First-principles data

formula; system; method; remark; result
gas-phase silyl group transfer between ReCl5 and SiH4 producing Re(SiH3)Cl4 and HCl; -; transition-state theory with Eckart tunneling on PW6B95-D3(BJ)//ωB97X-D3(BJ); "not checked against measurements; strong spin-orbit coupling is left out"; "log₁₀[k∞(100 °C)/(cm³ molec⁻¹ s⁻¹)] -25.8; log₁₀[k∞(200 °C)/(cm³ molec⁻¹ s⁻¹)] -23.0; log₁₀[k∞(300 °C)/(cm³ molec⁻¹ s⁻¹)] -21.1; log₁₀[k∞(400 °C)/(cm³ molec⁻¹ s⁻¹)] -19.8"
amorphous-phase Hf2Si2O5N2; reaction Hf-O + H2 → Hf-H + H-O of one molecule with one Hf-O bond, one representative reaction site, r(Hf–O) = 2.11 Å, first shell of attacked Hf: 4 O + 2 N, of leaving O: 1 Si + 2 Hf, at 97° and 100° from the O–Hf bond; r2SCAN+rVV10; "barely checked against measurements; a learned potential made the glass; other bonds change too; probably about 0.2 eV too low, to judge by coupled cluster on molecules; the search is unsure in glasses with a metal; includes the molecule's move from another atom, where it may react more easily"; reaction barrier measured from the molecule's most stable state beside the bond 2.22 eV